Simulation summary

An In atom (neighbours O at 2.05, 2.14 and 2.16 Å; H at 1.91 Å; nearest metal Zn at 2.81 Å; 1.48 Å from the defect) at an O vacancy holding one H (charge 0; as H on metal; the missing O was bonded to 1 In, 1 Ga and 1 Zn; nearest metals In at 1.5 Å, Ga at 1.8 Å, Zn at 2.2 Å, Zn at 3.4 Å and Zn at 3.5 Å) in amorphous InGaZnO4 with a low mass density of 5.24 g cm⁻³ was studied in LAK on r2SCAN geometries (remark: not checked against measurements; a learned potential made the glass; the isotropic part lacks core polarization; this form is never the stable one in HSE06), where its isotropic hyperfine parameter a for In-115 equals 667 MHz, its ¹¹⁵In hyperfine interaction along the principal axis of weakest coupling equals 603 MHz, its second-strongest principal hyperfine coupling to the indium-115 nucleus equals 619 MHz and its A_max(¹¹⁵In) (hyperfine principal value of largest magnitude) equals 779 MHz.